monoclinic BiTeSe4 (space group P2/m, monoclinic) by HSE06+D3(BJ) => density of states within about 0.2 eV of the Fermi level 0.447 states/eV per atom